DFT results

interstitially incorporated W in amorphous W₅₀Si₂₀N₃₀, initially placed in the largest voids and relaxed, averaged over sites | r2SCAN (remark: this method missed its lab check; a learned potential made the glass; other atoms move most in some hops; single hops understate the barrier to diffusion) | E_m of the easiest single hop 1.74 eV